DFT results

Zn<sub>2</sub>TeS (I-42d, tetragonal), Al on the Zn site (Al<sub>Zn</sub>) by r2SCAN, against HSE06's band edges → defect's donor level, below the conduction-band bottom 0.05 eV, defect's acceptor level, above the valence-band top 2.46 eV, defect's deepest level, from the nearer band edge 0.05 eV
TiS<sub>3</sub> (P2<sub>1</sub>/m, monoclinic), Na interstitial (Na<sub>i</sub>) by a hydrogen-like model (on r2SCAN+rVV10's band mass) (remark: a hydrogen-like estimate) → defect's donor level, below the conduction-band bottom 0.09 eV, defect's deepest level, from the nearer band edge 0.09 eV
hexagonal GeSb4Te7 (P-3m1), interstitial Be by a hydrogen-like model (on r2SCAN+rVV10's band mass) (remark: a hydrogen-like estimate) → defect's donor level, below the conduction-band bottom 0.00 eV, defect's deepest level, from the nearer band edge 0.00 eV
Zr<sub>3</sub>O<sub>3</sub>N<sub>2</sub> (Cmcm, orthorhombic), vanadium on the Zr site by r2SCAN, against HSE06's band edges → defect's donor level, below the conduction-band bottom 2.13 eV, defect's acceptor level, above the valence-band top 2.51 eV, defect's deepest level, from the nearer band edge 1.95 eV
alpha-Y<sub>2</sub>TiO<sub>5</sub>, P interstitial (P<sub>i</sub>) by r2SCAN, against HSE06's band edges → defect's donor level, below the conduction-band bottom 1.82 eV, defect's acceptor level, above the valence-band top 3.36 eV, defect's deepest level, from the nearer band edge 2.57 eV
Ca<sub>2</sub>Hf<sub>3</sub>O<sub>8</sub> (C2/m, monoclinic), Ag interstitial (Ag<sub>i</sub>) by r2SCAN, against HSE06's band edges → defect's donor level, below the conduction-band bottom 1.17 eV, defect's acceptor level, above the valence-band top 4.66 eV, defect's deepest level, from the nearer band edge 1.49 eV
Cd2OTe (I-42d), interstitial Cl by a hydrogen-like model (on r2SCAN's band mass) (remark: a hydrogen-like estimate) → defect's donor level, below the conduction-band bottom 0.01 eV, defect's deepest level, from the nearer band edge 0.01 eV
cinnabar (HgS), Ag on the Hg site (Ag<sub>Hg</sub>) by r2SCAN+rVV10, against HSE06's band edges → defect's donor level, below the conduction-band bottom 2.07 eV, defect's acceptor level, above the valence-band top 0.75 eV, defect's deepest level, from the nearer band edge 0.75 eV
SO2F2 (P41212), As on S's site by r2SCAN+rVV10, against HSE06's band edges → defect's donor level, below the conduction-band bottom 7.63 eV, defect's acceptor level, above the valence-band top 3.54 eV, defect's deepest level, from the nearer band edge 3.54 eV, peak of the defect's emission 3.85 eV, defect's classical barrier to capture 3.95 eV
Bi3Te2S (P-3m1), interstitial Zn by a hydrogen-like model (on r2SCAN+rVV10's band mass) (remark: a hydrogen-like estimate) → defect's donor level, below the conduction-band bottom 0.00 eV, defect's deepest level, from the nearer band edge 0.00 eV
CuAu-ordered InGaP<sub>2</sub> (P-4m2, tetragonal), Sn on the P site (Sn<sub>P</sub>) by r2SCAN, against HSE06's band edges → defect's donor level, below the conduction-band bottom 1.44 eV, defect's acceptor level, above the valence-band top 0.87 eV, defect's deepest level, from the nearer band edge 0.87 eV
rock-salt PbSe (Fm-3m, cubic), C interstitial (C<sub>i</sub>) by r2SCAN+rVV10, against HSE06's band edges → defect's donor level, below the conduction-band bottom 0.56 eV, defect's acceptor level, above the valence-band top 0.56 eV, defect's deepest level, from the nearer band edge 0.16 eV
Ge<sub>3</sub>N<sub>4</sub> (P31c, trigonal), Fe on the Ge site (Fe<sub>Ge</sub>) by r2SCAN, against HSE06's band edges → defect's donor level, below the conduction-band bottom 3.05 eV, defect's acceptor level, above the valence-band top 1.50 eV, defect's deepest level, from the nearer band edge 1.50 eV, peak of the defect's emission 1.73 eV, defect's classical barrier to capture 1.34 eV
BiSbTe<sub>3</sub> (P2/m, monoclinic), Ni interstitial (Ni<sub>i</sub>) by r2SCAN+rVV10, against HSE06's band edges → defect's donor level, below the conduction-band bottom 0.62 eV, defect's deepest level, from the nearer band edge 0.02 eV
LaBiO<sub>3</sub> (R3c, rhombohedral), Co on the Bi site (Co<sub>Bi</sub>) by r2SCAN, against HSE06's band edges → defect's donor level, below the conduction-band bottom 3.40 eV, defect's acceptor level, above the valence-band top 1.96 eV, defect's deepest level, from the nearer band edge 1.96 eV
SrGa<sub>2</sub>O<sub>4</sub> (P2<sub>1</sub>/c, monoclinic), Mn on the Ga site (Mn<sub>Ga</sub>) by r2SCAN, against HSE06's band edges → defect's donor level, below the conduction-band bottom 2.57 eV, defect's acceptor level, above the valence-band top 3.84 eV, defect's deepest level, from the nearer band edge 2.37 eV